Simulation summary

## ordered GaAs₀.₇₅P₀.₂₅ (P4̄3m)
PET-OMAD-S (machine-learned potential) results
Vickers hardness predicted by an empirical model: 5.838 GPa
vL (polycrystal): 4.849 km s⁻¹
speed of sound (shear waves, polycrystal): 2.770 km s⁻¹
elastic Debye temperature θD: 326.9 K